Simulation summary

gaseous AlMe(O2CH), name: (formato)(methyl)aluminium by binary-encounter-Bethe (BEB) theory on G0W0 levels//ωB97X-D3(BJ) (remark: not checked against measurements) -> σ_ion (total, electron impact, 8 eV) 0.0627 Å², σ_ion (total, electron impact, 10 eV) 0.430 Å², σ_ion (total, electron impact, 12 eV) 0.838 Å², σ_ion (total, electron impact, 15 eV) 1.92 Å², σ_ion (total, electron impact, 20 eV) 4.26 Å², σ_ion (total, electron impact, 30 eV) 7.71 Å²
gaseous Ni(CO)2(OH2), name: aquadicarbonylnickel by binary-encounter-Bethe (BEB) theory on G0W0 levels//ωB97X-D3(BJ) (remark: not checked against measurements) -> σ_ion (total, electron impact, 8 eV) 0.139 Å², σ_ion (total, electron impact, 10 eV) 0.768 Å², σ_ion (total, electron impact, 12 eV) 1.36 Å², σ_ion (total, electron impact, 15 eV) 2.16 Å², σ_ion (total, electron impact, 20 eV) 4.45 Å², σ_ion (total, electron impact, 30 eV) 8.23 Å²